Calculated properties

[BEEF-vdW] WMoS4 (P-6m2), P-6m2 order with 50% unlike pairs (remark: doubtful: it includes the strain energy of another functional's geometry): energy relative to the P-6m2 order with 0% unlike pairs = -1.594 meV/atom
[PBEsol] Cs2Zn2SbP (P-6m2), P-6m2 order with 50% unlike pairs: energy relative to the P-6m2 order with 0% unlike pairs = -29.47 meV/atom
[HSE06] orthorhombic K2AgAuS2 (Ama2) (remark: doubtful: it includes the strain energy of another functional's geometry): energy relative to the P-6m2 order with 0% unlike pairs = -0.777 meV/atom